Computed values

Calculations on trigonal InGa3As2Sb2 in P3m1 with PET-MAD-S 1.6 (machine-learned potential) (remark: doubtful: the cell and its end members may not have kept one structure) yield a mixing enthalpy with respect to P3m1 Ga2AsSb and P3m1 In2AsSb of 37.79 meV per atom.